First-principles data

With r²SCAN+rVV10//rev-vdW-DF2, we obtain for the reaction MoOCl4(g) + 3 HCOOH(g) → Mo(s) + 3 CO2(g) + 4 HCl(g) + H2O(g) (remark: this method missed its lab check, putting depositions too far uphill) an electronic reaction energy of 0.90 eV, a reaction free energy with each gas at 1 bar (200 °C) of -1.88 eV, a reaction free energy with each gas at 1 bar (300 °C) of -2.38 eV and a reaction free energy with each gas at 1 bar (400 °C) of -2.89 eV. With r²SCAN+rVV10//rev-vdW-DF2, we obtain for the reaction 1/2 [RhCl3]2(g) + 3/2 SiH4(g) → Rh(s) + 3/2 SiCl2(g) + 3 H2(g) (remark: this method missed its lab check, putting depositions too far uphill) an electronic reaction energy of -1.50 eV, a reaction free energy with each gas at 1 bar (200 °C) of -3.13 eV, a reaction free energy with each gas at 1 bar (300 °C) of -3.43 eV and a reaction free energy with each gas at 1 bar (400 °C) of -3.74 eV. Calculations on the reaction RuF5(g) + 5/2 H2(g) → Ru(s) + 5 HF(g) with RPBE//rev-vdW-DF2 (remark: this method missed its lab check, putting depositions too far uphill) yield an electronic reaction energy of -4.16 eV, a reaction free energy with each gas at 1 bar (200 °C) of -4.83 eV, a reaction free energy with each gas at 1 bar (300 °C) of -5.04 eV and a reaction free energy with each gas at 1 bar (400 °C) of -5.24 eV.